amorphous InGaZnO<sub>4</sub> cooled from the melt at 270 K/ps, Zn atom (bonded to 4 O at 1.93 to 2.12 Å), defect-free, melt-quenched sample 6 / LAK on r2SCAN geometries (remark: such values missed their lab check; a learned potential made the glass) / ⁶⁷Zn NMR quadrupolar coupling parameter C_Q: 25.3 MHz